formula	space group	theory	remark	largest site-resolved magnetic moment [Bohr magnetons]	J<sub>s</sub> [T]	energy of the lowest non-ferromagnetic order relative to the ferromagnetic state [meV per magnetic atom]
NiGeTeO<sub>6</sub>	P-31c, trigonal	r²SCAN+U+rVV10	-	1.75	0.00	-6
OsIn<sub>32</sub>As<sub>7</sub>P<sub>24</sub>	P2, monoclinic	r²SCAN+rVV10	the magnetic order is undecided	0.85	0.01	0.0